First-principles data

| crystal | space group | theory | G-modulus [GPa] | tensile modulus [GPa] |
|---|---|---|---|---|
| Mn3Pd5 | Cmmm | r2SCAN meta-GGA | 63 | 166 |
| orthorhombic FeGe | Cmcm | r2SCAN meta-GGA | 51 | 132 |
| triclinic ZnCO3·5H2O | P-1 | r²SCAN+rVV10 | 16 | 40 |
| orthorhombic VCrBC | Cmcm | r2SCAN meta-GGA | 218 | 530 |
| triclinic BeB9O13(OH)3 | P1 | r2SCAN meta-GGA | 140 | 321 |
| monoclinic FeVO4 | Pc | r²SCAN+U | 61 | 157 |
| TiVGa | P63/mmc | DFT (PBEsol) | 84 | 214 |
| trigonal ordered Sr0.5Ca0.5Sn2 | P-3m1 | r2SCAN meta-GGA | 21 | 54 |
| orthorhombic Ti7B10C2 | Immm | r2SCAN meta-GGA | 245.4 | 562 |
| rhombohedral Sc3WO6 | R-3 | r²SCAN+U | 74 | 197 |
| cubic Co2Ni | Fd-3m | r2SCAN meta-GGA | 81 | 215 |
| orthorhombic TiWB2 | Amm2 | r2SCAN meta-GGA | 240 | 565 |
| trigonal LiMgSc5V2N8 | P3m1 | DFT (PBEsol) | 148 | 356 |
| VSe | R-3m | r²SCAN+rVV10 | 53 | 132 |
| trigonal Ni2Co3V3B9N9Cl16 | P3m1 | r²SCAN+rVV10 | 28.1 | 71.8 |
| tetragonal Ti4MnIn3 | P4/mmm | r2SCAN meta-GGA | 46 | 119 |
| MgZr2Fe2 | P4/mbm | r2SCAN meta-GGA | 43 | 112 |
| orthorhombic Li2Ca9Ni2Pd5N4 | Pmm2 | r2SCAN meta-GGA | 34 | 87 |
| BiMnO2F | Cm | r²SCAN+rVV10 | 22 | 57 |
| tetragonal La3Co4Ge4 | I4/mmm | r2SCAN meta-GGA | 40 | 100 |
| triclinic Mn3O5 | P-1 | r²SCAN+U | 66 | 175 |
| monoclinic AgCo(SeO3)2 | P21/c | r²SCAN+U | 37 | 95 |
| tetragonal Ni9Ge | P4/mmm | r2SCAN meta-GGA | 101 | 261 |
| orthorhombic MnFe4IrGa2 | Pmm2 | r2SCAN meta-GGA | 46 | 126 |